DFT results

1. trigonal Cs2PtF6 (P-3m1): r2SCAN+rVV10 volume 17.9 Å³ per atom
2. hexagonal La2Si3O9 (P63/m): r2SCAN0 volume 14.4 Å³ per atom